Relaxed structures from a DFT study of Al on Cd's site at the Cd core of the 30° Shockley partial in CdTe (F-43m)

They can include metastable forms and reference structures, such as a clean host or a free molecule. Learned potentials proposed many of the starting structures, and made any amorphous part.

The defect in the dipole's cell (AlCd287Te288, charge -1), relaxed in r2SCAN:
576
Lattice="24.8616 -22.7179 1.0841 23.4425 22.7179 -1.3517 0 0 18.5481" pbc="T T T"
Cd 33.183 11.864 -0.668
Cd 30.551 8.057 -0.554
Te 30.519 10.885 -0.559
Cd 17.082 11.773 -0.557
Te 27.888 7.09 -0.473
Cd 22.485 8.005 -0.462
Te 22.475 10.851 -0.491
Cd 25.152 11.806 -0.495
Te 17.117 14.633 -0.548
Te 25.17 14.646 -0.459
Cd 19.809 15.565 -0.461
Cd 27.849 15.615 -0.505
Te 19.877 18.413 -0.359
Te 27.893 18.449 -0.413
Cd 22.568 19.382 -0.355
Cd 25.52 0.472 -0.164
Cd 17.447 0.378 -0.064
Te 20.358 -4.25 0.124
Te 36.628 -4.167 0.129
Cd 23.017 -3.308 0.052
Cd 31.102 -3.328 0.077
Te 17.767 -8.038 0.347
Cd 36.603 -7.044 0.295
Cd 15.045 -3.247 0.344
Cd 12.417 -7.078 0.616
Cd 39.323 -3.31 0.626
Te 9.739 -8.037 0.733
Te 12.4 -4.281 0.691
Al 37.267 0.774 0.66
Cd 7.133 -3.28 0.851
Te 47.579 -0.491 0.879
Te 7.23 -0.447 0.967
Cd 44.928 0.476 0.954
Cd 4.594 0.505 1.094
Te 39.59 -0.457 1.168
Te 4.869 3.339 1.334
Cd 7.591 4.26 1.339
Cd 39.925 4.313 1.314
Te 7.654 7.114 1.44
Te 39.912 7.129 1.415
Cd 10.372 7.991 1.547
Te 13.115 3.182 1.613
Te 37.271 3.307 1.595
Cd 34.537 8.122 1.626
Te 34.532 10.934 1.646
Cd 13.067 11.811 1.627
Te 15.758 7.043 1.726
Cd 15.773 4.175 1.776
Cd 31.971 4.271 1.777
Te 31.9 7.103 1.759
Cd 18.437 7.984 1.811
Cd 26.527 8.033 1.84
Te 18.438 10.842 1.77
Te 26.501 10.87 1.823
Cd 21.12 11.782 1.826
Cd 29.174 11.834 1.764
Te 29.179 14.664 1.806
Te 21.263 3.306 1.924
Te 29.323 3.305 1.932
Cd 23.929 4.244 1.948
Te 23.856 7.085 1.863
Te 21.15 14.631 1.857
Cd 23.833 15.589 1.864
Cd 26.576 19.407 1.914
Te 35.137 -0.348 1.993
Cd 13.593 0.309 1.987
Te 23.891 18.43 1.958
Cd 29.517 0.478 2.136
Te 26.87 -0.484 2.168
Cd 21.507 0.477 2.159
Te 18.871 -0.484 2.25
Te 24.385 -4.253 2.375
Te 32.553 -4.199 2.401
Cd 19.008 -3.308 2.449
Cd 27.055 -3.318 2.357
Cd 35.234 -3.221 2.391
Te 21.705 -19.411 2.541
Cd 24.388 -18.439 2.457
Te 24.473 -15.6 2.536
Cd 27.16 -14.645 2.503
Te 27.188 -11.8 2.522
Cd 29.875 -10.856 2.533
Te 21.783 -8.032 2.542
Te 29.879 -8.004 2.482
Cd 24.453 -7.088 2.48
Cd 32.569 -7.065 2.527
Cd 19.149 -14.643 2.632
Te 35.246 -11.857 2.612
Cd 21.813 -10.863 2.571
Te 37.943 -8.032 2.63
Te 16.372 -4.287 2.628
Te 19.14 -11.818 2.671
Cd 16.421 -7.098 2.674
Cd 13.772 -10.857 2.854
Te 13.754 -8.044 2.917
Cd 40.641 -7.134 2.852
Te 40.693 -4.271 2.937
Cd 43.406 -3.353 3.045
Cd 11.122 -3.278 3.036
Cd 8.411 -7.077 3.058
Te 8.438 -4.257 3.151
Te 11.184 -0.472 3.327
Te 43.611 -0.508 3.282
Cd 8.574 0.537 3.268
Te 3.262 -0.469 3.407
Cd 41.013 0.552 3.443
Cd 0.613 0.487 3.471
Te 8.945 3.348 3.665
Te 41.182 3.361 3.667
Cd 38.59 8.096 3.741
Cd 11.715 4.183 3.861
Cd 35.899 4.334 3.904
Te 11.699 7.052 3.89
Te 35.918 7.148 3.904
Cd 14.395 7.966 4.04
Te 14.403 10.842 3.961
Cd 33.181 11.87 3.97
Te 17.207 3.285 4.138
Te 33.294 3.325 4.131
Te 19.811 7.077 4.144
Cd 30.547 8.054 4.076
Te 22.474 10.858 4.148
Te 30.519 10.884 4.075
Cd 17.087 11.777 4.085
Cd 25.152 11.81 4.143
Te 17.117 14.637 4.094
Cd 27.848 15.619 4.132
Cd 19.875 4.229 4.231
Cd 27.963 4.263 4.236
Te 27.884 7.095 4.161
Cd 22.488 8.014 4.178
Te 25.168 14.65 4.18
Cd 19.81 15.566 4.178
Te 27.893 18.452 4.222
Cd 33.593 0.519 4.297
Te 25.306 3.306 4.275
Te 19.873 18.416 4.278
Cd 22.568 19.378 4.286
Te 30.95 -0.483 4.425
Te 14.901 -0.504 4.497
Te 22.869 -0.476 4.488
Cd 25.517 0.476 4.47
Cd 17.521 0.474 4.57
Cd 28.402 -18.436 4.741
Te 28.446 -4.242 4.681
Cd 23.026 -3.307 4.688
Cd 31.129 -3.32 4.701
Te 25.705 -19.395 4.771
Te 28.49 -15.591 4.819
Cd 31.191 -14.66 4.845
Cd 25.839 -10.86 4.838
Te 25.82 -8.02 4.799
Cd 28.5 -7.087 4.791
Te 20.371 -4.26 4.766
Te 36.623 -4.169 4.778
Cd 20.428 -18.426 4.874
Te 20.472 -15.596 4.947
Cd 23.151 -14.64 4.859
Te 23.159 -11.805 4.886
Te 31.217 -11.805 4.854
Cd 33.917 -10.895 4.928
Te 33.922 -8.024 4.857
Cd 20.432 -7.086 4.863
Cd 36.601 -7.052 4.927
Cd 15.027 -3.283 4.944
Cd 17.8 -10.868 4.997
Te 17.771 -8.049 4.986
Te 15.122 -11.806 5.157
Cd 12.42 -7.088 5.252
Te 12.394 -4.281 5.349
Cd 39.331 -3.384 5.269
Te 9.737 -8.032 5.371
Cd 7.135 -3.284 5.481
Te 47.594 -0.496 5.524
Te 7.243 -0.449 5.592
Cd 44.949 0.472 5.609
Te 39.633 -0.524 5.704
Cd 4.604 0.506 5.733
Cd 12.491 0.306 5.825
Te 4.876 3.339 5.97
Cd 7.605 4.255 5.996
Cd 39.955 4.388 6.007
Te 7.658 7.111 6.083
Te 39.927 7.191 6.066
Cd 37.254 0.758 6.194
Te 13.031 3.173 6.18
Cd 10.379 7.973 6.229
Cd 34.558 8.096 6.226
Te 37.255 3.512 6.261
Te 34.538 10.914 6.266
Cd 13.06 11.813 6.265
Cd 15.742 4.081 6.434
Cd 31.946 4.289 6.449
Te 15.735 6.98 6.366
Te 31.905 7.113 6.391
Te 18.428 10.824 6.41
Cd 29.173 11.832 6.397
Te 29.176 14.662 6.442
Te 23.858 7.086 6.5
Cd 18.405 7.96 6.454
Cd 26.527 8.035 6.48
Te 26.501 10.871 6.459
Cd 21.11 11.774 6.467
Te 21.144 14.625 6.497
Cd 23.828 15.585 6.504
Te 21.268 3.306 6.563
Te 29.314 3.298 6.56
Cd 23.932 4.247 6.582
Te 23.888 18.427 6.6
Cd 26.576 19.403 6.554
Te 34.861 -0.501 6.703
Cd 29.556 0.47 6.723
Te 26.895 -0.479 6.784
Cd 21.511 0.475 6.79
Te 18.877 -0.478 6.881
Te 24.394 -4.246 7.011
Te 32.506 -4.25 7.046
Cd 27.065 -3.312 6.99
Cd 24.393 -18.44 7.099
Cd 27.156 -14.65 7.139
Te 29.858 -8.023 7.118
Cd 24.462 -7.081 7.115
Cd 35.203 -3.358 7.08
Cd 18.991 -3.307 7.067
Te 21.711 -19.414 7.187
Te 24.47 -15.602 7.173
Te 27.179 -11.806 7.157
Cd 29.866 -10.873 7.168
Cd 21.825 -10.85 7.21
Te 21.789 -8.021 7.182
Cd 32.546 -7.108 7.166
Cd 19.175 -14.616 7.278
Te 35.245 -11.868 7.259
Te 19.149 -11.796 7.312
Te 37.938 -8.032 7.268
Cd 16.42 -7.085 7.301
Te 16.357 -4.278 7.257
Cd 13.774 -10.86 7.485
Cd 40.639 -7.147 7.502
Te 13.757 -8.047 7.552
Te 40.692 -4.285 7.598
Cd 8.406 -7.078 7.699
Cd 43.403 -3.358 7.686
Cd 11.084 -3.219 7.667
Te 8.424 -4.261 7.789
Te 43.599 -0.512 7.92
Cd 8.641 0.43 7.906
Te 3.265 -0.472 8.043
Cd 40.985 0.514 8.036
Cd 0.615 0.484 8.122
Te 11.232 -0.486 8.154
Te 8.927 3.285 8.311
Te 41.177 3.329 8.314
Cd 38.588 8.117 8.402
Cd 11.699 4.04 8.52
Te 11.707 6.957 8.541
Cd 35.856 4.413 8.59
Te 35.9 7.212 8.562
Te 14.396 10.829 8.592
Cd 33.188 11.857 8.593
Cd 14.376 7.953 8.662
Cd 30.547 8.062 8.712
Te 30.52 10.888 8.709
Cd 17.08 11.772 8.723
Te 17.111 14.633 8.744
Te 17.197 3.234 8.783
Te 33.278 3.327 8.782
Te 19.808 7.064 8.776
Te 27.887 7.091 8.794
Cd 22.485 8.004 8.815
Te 22.474 10.85 8.785
Cd 25.152 11.805 8.782
Te 25.169 14.645 8.817
Cd 19.804 15.567 8.816
Cd 27.849 15.613 8.77
Te 25.3 3.302 8.909
Cd 19.85 4.211 8.861
Cd 27.955 4.257 8.871
Te 19.865 18.417 8.923
Te 27.894 18.447 8.861
Cd 22.56 19.38 8.925
Te 14.862 -0.557 8.964
Cd 33.477 0.515 9.006
Te 22.865 -0.476 9.12
Te 30.862 -0.504 9.078
Cd 25.517 0.472 9.083
Cd 17.446 0.378 9.211
Te 28.429 -4.257 9.321
Cd 23.018 -3.307 9.32
Te 25.705 -19.398 9.414
Cd 28.403 -18.441 9.376
Te 25.812 -8.029 9.437
Cd 28.492 -7.1 9.433
Te 20.358 -4.248 9.395
Cd 31.111 -3.338 9.353
Cd 20.421 -18.437 9.518
Te 28.484 -15.595 9.455
Cd 31.181 -14.66 9.48
Cd 23.149 -14.648 9.5
Te 23.156 -11.813 9.524
Te 31.212 -11.807 9.491
Cd 25.835 -10.868 9.478
Te 33.915 -8.025 9.498
Cd 20.429 -7.073 9.5
Te 36.622 -4.193 9.45
Te 20.469 -15.606 9.589
Cd 17.801 -10.853 9.637
Cd 33.909 -10.889 9.562
Te 17.767 -8.035 9.62
Cd 36.603 -7.073 9.579
Cd 15.045 -3.248 9.617
Te 15.121 -11.786 9.799
Cd 12.419 -7.081 9.887
Cd 39.328 -3.362 9.922
Te 9.741 -8.043 10
Te 12.4 -4.283 9.963
Cd 7.134 -3.281 10.126
Te 47.568 -0.492 10.163
Te 7.231 -0.447 10.243
Te 39.602 -0.504 10.335
Cd 44.914 0.469 10.266
Cd 4.596 0.503 10.373
Te 4.869 3.337 10.609
Cd 7.591 4.257 10.613
Cd 39.941 4.362 10.659
Te 7.653 7.111 10.713
Te 39.921 7.173 10.707
Cd 10.37 7.986 10.821
Cd 37.217 0.763 10.893
Te 13.116 3.182 10.887
Te 37.233 3.519 10.902
Cd 34.539 8.127 10.895
Te 34.532 10.94 10.912
Cd 13.066 11.8 10.904
Te 15.757 7.043 10.999
Te 31.894 7.123 11.03
Te 18.437 10.842 11.048
Cd 29.178 11.83 11.038
Cd 15.774 4.175 11.05
Cd 31.924 4.301 11.096
Te 23.86 7.081 11.137
Cd 18.437 7.984 11.088
Cd 26.532 8.028 11.117
Te 26.505 10.866 11.096
Cd 21.12 11.782 11.101
Te 21.149 14.63 11.131
Te 29.182 14.661 11.079
Cd 23.833 15.587 11.139
Te 21.266 3.305 11.197
Te 29.295 3.298 11.198
Cd 23.935 4.24 11.224
Te 23.891 18.429 11.232
Cd 26.576 19.404 11.188
Te 34.825 -0.515 11.336
Cd 13.595 0.309 11.262
Te 26.843 -0.493 11.421
Cd 21.513 0.476 11.43
Cd 29.486 0.469 11.374
Te 18.874 -0.483 11.523
Te 24.377 -4.256 11.645
Cd 27.048 -3.324 11.627
Cd 24.386 -18.445 11.74
Te 32.492 -4.258 11.692
Cd 35.19 -3.366 11.748
Cd 19.01 -3.307 11.722
Te 21.702 -19.418 11.832
Te 24.467 -15.607 11.813
Cd 27.154 -14.656 11.779
Te 27.176 -11.813 11.797
Cd 21.818 -10.857 11.846
Cd 29.863 -10.881 11.809
Te 21.78 -8.029 11.815
Te 29.851 -8.032 11.759
Cd 24.452 -7.09 11.752
Cd 32.54 -7.116 11.812
Cd 19.164 -14.624 11.917
Te 35.244 -11.863 11.885
Te 19.143 -11.803 11.948
Te 37.941 -8.046 11.914
Cd 16.422 -7.096 11.948
Te 16.373 -4.285 11.902
Cd 13.773 -10.854 12.133
Cd 40.63 -7.126 12.146
Te 13.755 -8.042 12.191
Cd 8.415 -7.083 12.329
Te 40.669 -4.265 12.259
Cd 43.382 -3.353 12.326
Cd 11.124 -3.28 12.309
Te 8.44 -4.262 12.423
Cd 8.577 0.537 12.542
Te 11.187 -0.474 12.601
Te 43.538 -0.506 12.565
Te 3.259 -0.471 12.683
Cd 0.609 0.482 12.753
Cd 40.898 0.493 12.762
Te 8.946 3.348 12.939
Te 41.156 3.32 12.971
Cd 38.581 8.103 13.046
Cd 11.716 4.183 13.135
Te 11.699 7.051 13.165
Te 35.893 7.207 13.203
Te 14.403 10.839 13.239
Cd 33.184 11.867 13.245
Cd 35.851 4.401 13.257
Cd 14.395 7.964 13.315
Te 17.21 3.285 13.412
Te 33.255 3.339 13.412
Te 19.814 7.074 13.418
Te 27.889 7.087 13.437
Cd 30.551 8.053 13.366
Te 22.477 10.854 13.421
Te 30.521 10.883 13.352
Cd 17.085 11.78 13.362
Cd 25.156 11.806 13.417
Te 17.117 14.64 13.377
Cd 27.851 15.615 13.405
Cd 19.879 4.225 13.505
Cd 27.968 4.253 13.528
Cd 22.493 8.01 13.453
Te 25.172 14.646 13.452
Cd 19.809 15.569 13.452
Te 19.872 18.416 13.548
Te 27.896 18.449 13.494
Cd 33.427 0.529 13.604
Te 25.308 3.302 13.553
Cd 22.565 19.379 13.558
Te 30.813 -0.507 13.703
Cd 25.52 0.471 13.744
Te 14.904 -0.503 13.772
Te 22.869 -0.479 13.761
Cd 17.526 0.474 13.845
Cd 28.402 -18.442 14.017
Te 20.369 -4.26 14.04
Te 28.41 -4.264 13.958
Cd 23.025 -3.309 13.962
Cd 31.09 -3.334 13.993
Te 25.706 -19.401 14.05
Te 28.487 -15.597 14.095
Cd 23.139 -14.653 14.137
Cd 31.188 -14.67 14.121
Te 31.213 -11.817 14.13
Cd 25.827 -10.874 14.114
Te 25.802 -8.035 14.074
Te 33.918 -8.044 14.135
Cd 20.432 -7.085 14.139
Cd 28.481 -7.105 14.069
Te 36.636 -4.197 14.088
Cd 20.391 -18.446 14.159
Te 20.462 -15.612 14.226
Te 23.148 -11.817 14.161
Cd 33.915 -10.909 14.204
Cd 36.598 -7.064 14.213
Cd 15.028 -3.281 14.219
Cd 17.799 -10.864 14.277
Te 17.771 -8.046 14.262
Te 15.121 -11.797 14.438
Cd 12.421 -7.087 14.527
Te 9.738 -8.033 14.644
Te 12.396 -4.28 14.623
Cd 39.328 -3.231 14.573
Cd 7.138 -3.287 14.753
Te 47.568 -0.494 14.794
Te 7.246 -0.452 14.865
Cd 44.911 0.46 14.878
Te 39.354 -0.41 14.986
Cd 4.608 0.504 15.005
Cd 12.493 0.306 15.1
Te 4.88 3.337 15.245
Cd 7.607 4.254 15.271
Cd 39.852 4.334 15.307
Te 39.917 7.153 15.345
Te 7.659 7.109 15.36
Te 13.032 3.173 15.454
Te 37.203 3.412 15.504
Cd 10.38 7.971 15.505
Cd 34.545 8.114 15.54
Cd 13.062 11.813 15.544
Te 15.736 6.979 15.641
Te 34.533 10.932 15.553
Cd 15.743 4.08 15.707
Te 31.903 7.103 15.678
Cd 18.406 7.957 15.726
Te 18.431 10.821 15.682
Te 26.503 10.867 15.733
Cd 21.112 11.772 15.738
Cd 29.176 11.83 15.675
Te 29.177 14.66 15.717
Te 21.272 3.303 15.84
Cd 31.969 4.272 15.779
Te 23.862 7.083 15.775
Cd 26.533 8.03 15.756
Te 21.148 14.623 15.768
Cd 23.831 15.585 15.775
Cd 26.579 19.403 15.824
Te 34.716 -0.541 15.887
Te 29.322 3.296 15.852
Cd 23.938 4.242 15.862
Te 23.892 18.427 15.868
Cd 29.525 0.466 16.042
Te 26.868 -0.486 16.075
Cd 21.519 0.473 16.068
Te 18.882 -0.477 16.157
Te 24.382 -4.254 16.289
Te 32.462 -4.288 16.321
Cd 18.993 -3.306 16.343
Cd 27.052 -3.319 16.271
Cd 35.135 -3.326 16.322
Cd 24.381 -18.448 16.373
Te 24.462 -15.61 16.449
Cd 27.148 -14.66 16.414
Te 27.168 -11.817 16.433
Cd 29.856 -10.89 16.442
Te 29.838 -8.044 16.393
Cd 24.453 -7.089 16.393
Cd 32.526 -7.135 16.437
Te 21.702 -19.426 16.459
Te 35.247 -11.87 16.537
Cd 21.816 -10.86 16.485
Te 21.782 -8.03 16.458
Te 37.943 -8.035 16.549
Te 16.359 -4.276 16.533
Cd 19.153 -14.633 16.553
Te 19.143 -11.81 16.587
Cd 16.421 -7.083 16.577
Cd 37.135 0.75 16.591
Cd 13.772 -10.854 16.767
Te 13.757 -8.041 16.83
Cd 40.633 -7.114 16.771
Te 40.693 -4.254 16.864
Cd 11.084 -3.218 16.941
Cd 8.408 -7.08 16.974
Cd 43.409 -3.353 16.958
Te 8.425 -4.263 17.064
Te 43.568 -0.513 17.192
Cd 8.642 0.43 17.18
Te 3.264 -0.472 17.312
Cd 40.893 0.39 17.256
Te 11.232 -0.485 17.428
Cd 0.613 0.483 17.38
Te 41.166 3.245 17.558
Te 8.928 3.285 17.587
Cd 38.582 8.113 17.664
Cd 11.7 4.04 17.794
Cd 35.957 4.407 17.833
Te 11.707 6.958 17.817
Te 35.9 7.209 17.856
Cd 14.376 7.953 17.937
Te 14.398 10.829 17.87
Te 19.809 7.063 18.049
Te 17.197 3.234 18.057
Te 33.352 3.288 18.058
Cd 19.85 4.211 18.134
Te 14.862 -0.556 18.238
Cd 33.507 0.431 18.249
Te 25.305 3.303 18.192
Cd 27.963 4.254 18.157
Te 22.867 -0.476 18.405
Te 30.857 -0.498 18.387
Cd 28.403 -18.44 18.648
Te 28.423 -4.26 18.599
Te 25.707 -19.399 18.683
Te 28.486 -15.594 18.729
Te 25.809 -8.033 18.713
Cd 28.488 -7.101 18.709
Cd 20.38 -18.459 18.778
Cd 23.136 -14.658 18.774
Cd 31.182 -14.657 18.755
Te 23.15 -11.821 18.799
Te 31.215 -11.804 18.766
Cd 25.829 -10.873 18.754
Cd 33.912 -10.882 18.837
Te 33.922 -8.019 18.768
Cd 20.429 -7.075 18.776
Te 20.46 -15.624 18.858
Cd 17.801 -10.856 18.911
Te 15.124 -11.79 19.074
